Calculated properties

CaSrTi2O6 [Pmm2, no. 25] (on the lattice of CaSrHf2O6) was studied in r²SCAN+rVV10, where its calculated direct gap E_g,dir equals 2.602 eV.
ordered Cs0.5K0.5F [R-3m, no. 166] (on the lattice of CsAgF2) was studied in PBE, where its calculated direct gap E_g,dir equals 6.209 eV.
Cd2HgZn3S6 [P3m1, no. 156] (on the lattice of Mg2HgZn3S6) was studied in HSE06@PBE, where its calculated direct gap E_g,dir equals 1.929 eV.
AlIn2N3 [P-3m1, no. 164] was studied in r2SCAN, where its calculated direct gap E_g,dir equals 1.423 eV.
Within HSE06, CaTi2SnO6 [P4/mmm, no. 123] is found to have a calculated direct gap E_g,dir of 2.732 eV.
Within HSE03, an atomically thin sheet of BiSbSTe2 is found to have a calculated direct gap E_g,dir of 1.654 eV.
Within HSE06@PBE, Tl3AsS3 [R3m] (+2% biaxial strain in the (11-20) plane) is found to have a calculated direct gap E_g,dir of 1.422 eV.
Ag2IBr [P4/nmm] was studied in PBE+D3, where its calculated direct gap E_g,dir equals 2.619 eV.